{"compound": "Ru(CH3C(CH)CHC(CH2)CH3)(EtCp) adsorbed on Ru(0001)", "method": "rev-vdW-DF2", "remark": "some starts fell apart, so it may be short-lived", "shortest Ru_ads–Ru_surf distance [angstrom]": 2.48, "nearest surface Ru distance from adsorbate C [angstrom]": 2.11, "nearest surface Ru distance from adsorbate H [angstrom]": 1.97, "longest C-C bond length in the adsorbate [angstrom]": 1.52, "maximum Ru–C bond distance in the adsorbate [angstrom]": 2.28, "C–H bond length in the adsorbate [angstrom]": 1.14}
{"compound": "1,3-dimethylimidazol-2-ylidene adsorbed on hydroxylated anatase TiO2(001), with 4.7 terminal OH per nm²", "system": "molecularly adsorbed at 0.78 per nm²", "method": "r²SCAN+rVV10", "remark": "the real surface's reconstruction is left out; at best metastable, as a reacted form is lower in r2SCAN+rVV10", "net Bader charge of the adsorbate [e]": 0.21, "adsorption-induced change in vacuum level, ΔE_vac [eV]": -1.20}
{"compound": "isolated neutral C–Ru diatomic system", "system": "lowest-energy electronic solution found, vs. two non-interacting atoms", "method": "scalar-relativistic CCSD(T)", "remark": "not checked against measurements", "interaction energy at a separation of 1 Å [eV]": 25.43, "interaction energy at a separation of 1.1 Å [eV]": 10.85, "interaction energy at a separation of 1.2 Å [eV]": 2.516, "interaction energy at a separation of 1.3 Å [eV]": -2.200, "interaction energy at a separation of 1.4 Å [eV]": -4.731}
{"compound": "InGaZnO4 in the amorphous state", "system": "Ga atom (neighbours O at 1.84, 1.84 and 1.94 Å; H at 1.54 Å; nearest metal Ga at 3.04 Å; 1.54 Å from the defect) at an O vacancy holding two H (charge 0; as two H on metals; the missing O was bonded to 2 In and 1 Ga; nearest metals In at 2.0 Å, Ga at 2.0 Å, In at 2.9 Å, Ga at 3.6 Å and Ga at 3.9 Å)", "method": "r²SCAN ΔSCF", "remark": "not checked against measurements; a learned potential made the glass; includes a lasting rearrangement of the glass", "Ga 2p core-level shift (CLS) from the mean Ga binding energy in the pristine film [eV]": -0.29}
{"compound": "bare (10-10)-oriented GaN substrate", "system": "etch step CH3F(g) → CH3 (on 1 N) + F (on 1 Ga) (CH3F breaking its C-F bond), A_cell = 0.99 nm²", "method": "rev-vdW-DF2//r²SCAN+rVV10", "remark": "not checked against measurements", "reactant adsorption energy (negative if bound) [eV]": -0.53, "ΔE_rxn from isolated reactants to product [eV]": -2.70}
{"compound": "Li", "space_group": "Im-3m", "method": "DFT-HSE06", "remark": "not checked against measurements", "resistivity–mean free path product, constant-λ approximation [×10⁻¹⁶ Ω m²]": 9.67}
{"compound": "gas-phase ion-pair formation e⁻ + WF5(NHMe) → WF4(NHMe)⁺ + F⁻ + e⁻", "method": "B2GP-PLYP-D3(BJ)//ωB97X-D3(BJ)", "remark": "not checked against measurements", "minimum energy thermochemically required for the reaction at 0 K [eV]": 9.23}
{"compound": "Nb impurity at the bcc Mo Σ7 (321)[-111] symmetric tilt GB", "system": "one segregated atom for every 0.93 nm² of boundary", "method": "DFT-r2SCAN", "remark": "only its sign was checked against measurements", "free-surface minus interface segregation energy per solute atom (Rice-Wang, negative = embrittling), with the most stable site on either fracture surface [eV]": 0.13, "Δ(2γ_int), solute at its most stable site on either fracture surface [J/m^2]": 0.02}
{"compound": "amorphous In-Zn-O with In:Zn = 1:5", "system": "In atom (bonded to 5 O; 2.50 Å from the defect) at interstitial H (charge -1; as a hydroxyl; nearest metals Zn at 2.3 Å, Zn at 2.3 Å, In at 2.5 Å, Zn at 2.6 Å and Zn at 2.6 Å)", "method": "DFT-r2SCAN", "remark": "such values missed their lab check, which had only other elements; a learned potential made the glass; it may ionize in a larger cell; metals trap two of the electrons, and in HSE06 such forms are almost never as stable as charge +1; includes a lasting rearrangement of the glass", "C_Q(¹¹⁵In) [MHz]": 168, "asymmetry ηQ of the quadrupole coupling tensor": 0.55}
{"compound": "CHCCHCO adsorbed on Si-terminated CoSi2(111)", "method": "detailed balance with unit sticking on rev-vdW-DF2", "remark": "this method missed its lab check on binding energies", "desorption rate constant at 200 °C, log10(k/s⁻¹)": -12.6, "desorption rate constant at 300 °C, log10(k/s⁻¹)": -6.8, "desorption rate constant at 400 °C, log10(k/s⁻¹)": -2.8}
{"compound": "polar orthorhombic (Pca21) HfO2 with Zr on 75% of the cation sites, with the dopants filling adjacent cation planes in turn, normal to the polar phase's a axis", "system": "stress-free, Zr24Hf8O64 cell", "method": "r²SCAN+rVV10", "average Z*_Born(Zr) [e]": 5.35, "average Z*_Born(Hf) [e]": 5.28, "average Z*_Born(O) [e]": -2.67}
{"compound": "N_O defect in a-In-Ga-Zn-O with a cation ratio of In:Ga:Zn = 3:1:2", "system": "O site with d(O–Ga) = 1.85 Å, d(O–Zn) = 2.02, 2.05 Å and d(O–In) = 2.11 Å in the defect-free cell, εF at CBM, μ = ½E(N2) and ½E(O2)", "method": "HISS", "remark": "a learned potential made the glass; not checked against measurements, and a related check on crystals missed; a single hole may be bound too weakly; one site in one model", "defect formation energy, q = 0 [eV]": 5.05}